## MgTi₄N₅ (Immm)
r²SCAN results
elongation of the equilibrium crystal shape: 1.02
particle flatness (Wulff model): 1.001
Wulff-averaged surface energy: 1.41 J/m²
formation energy of a 5-nanometer particle: -1.677 eV per atom
sphericity of the equilibrium crystal shape: 0.81

## Be15CdGe16P32 (P-4)
HSE results
formation energy per atom: -0.32 eV per atom

## MgHf3N4 (Pm-3m)
GGA-PBEsol results
magnetic moment: 0.00 μB per atom

## MgP₂ (Pna2₁)
evGW0 from r2SCAN results
minimum vertical QP gap in eigenvalue-only self-consistent GW with fixed W (evGW0): 2.67 eV